{"formula": "6R-TaS₂", "sg": "No. 160", "case": "Na at the Ta position (Na_Ta) (site 2 of 2), sublattice concentration 1/8", "xc": "r2SCAN+rVV10", "density of states within about 0.4 eV of the Fermi level [states/eV per atom]": 0.464}
{"formula": "cubic InPd₃", "sg": "No. 221", "case": "Nb at the In position (Nb_In), sublattice concentration 1/8", "xc": "HSE03", "density of states within about 0.4 eV of the Fermi level [states/eV per atom]": 0.462}
{"formula": "tetragonal Ni₇Co₂Fe₂Mn", "sg": "No. 115", "case": "neutral Co-on-Fe antisite (Co_Fe), supercell of 48 atoms", "xc": "r2SCAN meta-GGA", "density of states within about 0.4 eV of the Fermi level [states/eV per atom]": 0.601, "spin polarisation near the Fermi level [%]": -50.12, "net spin moment of the cell [μB]": 69.91, "largest spin moment on one atom [μB]": 3.546}
{"formula": "triclinic Y₆As₂PS₃", "sg": "No. 2", "case": "Br at the S position (Br_S) (site 2 of 2), sublattice concentration 1/9", "xc": "mBEEF", "density of states within about 0.4 eV of the Fermi level [states/eV per atom]": 0.325}